First-principles data

WMoO6 [P4cc], -1.6% biaxial strain in the (001) plane
functional: DFT-LDA
calculated band gap: 0.85 eV

NiAs-type nickel(II) telluride [P6₃/mmc, no. 194]
functional: HSE
calculated band gap: 0.00 eV